Simulation summary

formula, symmetry, functional, result
orthorhombic Zn₃YCa, "Cmcm, No. 63", r²SCAN, "ε″ (interband, 0.5 eV) 97; ε″ (interband, 0.75 eV) 39; ε″ (interband, 1 eV) 29; ε″ (interband, 1.25 eV) 21; ε″ (interband, 1.5 eV) 16; ε″ (interband, 2 eV) 9.0"
cubic Sn₄Pd₄Ca₃, "I4̄3m, No. 217", r²SCAN, "ε″ (interband, 3 eV) 8.7; ε″ (interband, 5 eV) 5.3"
La2Pd2In, Cmmm, r²SCAN, "ε″ (interband, 3 eV) 12; ε″ (interband, 5 eV) 7.4"
tetragonal In₂IrCoLa₆, "I4/mmm, No. 139", r²SCAN, "ε″ (interband, 3 eV) 10; ε″ (interband, 5 eV) 6.9"
orthorhombic Zn₅Ag₂Ba, "Immm, No. 71", r²SCAN, "ε″ (interband, 0.5 eV) 98; ε″ (interband, 0.75 eV) 63; ε″ (interband, 1 eV) 46; ε″ (interband, 1.25 eV) 35; ε″ (interband, 1.5 eV) 29; ε″ (interband, 2 eV) 16"
tetragonal Pd₃RhLa₂Ge₄, "P4̄m2, No. 115", r²SCAN, "ε″ (interband, 3 eV) 7.3; ε″ (interband, 5 eV) 7.8"
tetragonal Pd₈Sc₂As, "P4/mmm, No. 123", r²SCAN, "ε″ (interband, 3 eV) 14; ε″ (interband, 5 eV) 7.9"
tetragonal ZnPt₄La₂Si₃, "P4̄m2, No. 115", r²SCAN, "ε″ (interband, 3 eV) 9.5; ε″ (interband, 5 eV) 8.2"